crystal & space group & system & method & result \\
\hline
LaMn2Si2C & P4/mmm & collinear AFM, moments changing sign from one (001) plane to the next & r2SCAN meta-GGA & DOS near E_F (about ±0.4 eV) 0.440 states/eV per atom; maximum local spin moment 2.402 μB \\
Ga3B5N5P3 & P3m1 & with the lattice vectors of Al3B5N5P3 & r²SCAN+D4 & DOS near E_F (about ±0.4 eV) 0.261 states/eV per atom \\
Ta3WCo8 & R3m & non-spin-polarized & DFT-LDA & DOS near E_F (about ±0.4 eV) 1.489 states/eV per atom \\
Ti4Ru2NiAl9 & P4mm & - & HSE12s & DOS near E_F (about ±0.4 eV) 0.498 states/eV per atom \\
ZrTi2PdNi3P4 & Pm & - & HSE06 hybrid DFT & DOS near E_F (about ±0.4 eV) 0.223 states/eV per atom \\
Ag3InGa2Se6 & C2/m & - & mBEEF & DOS near E_F (about ±0.4 eV) 0.287 states/eV per atom \\
HfNbTaTiC4 & P-1 & -1.6% biaxial strain in the (100) plane & BEEF-vdW & DOS near E_F (about ±0.4 eV) 0.291 states/eV per atom \\
Ba3RuSb2O6 & P-3m1 & - & rMS-RPBEl & DOS near E_F (about ±0.4 eV) 0.311 states/eV per atom \\